According to r²SCAN, FeNi (No. 166) (remark: doubtful: it includes the strain energy of another functional's geometry) has an energy relative to the CsCl-type phase of -32.40 meV per atom.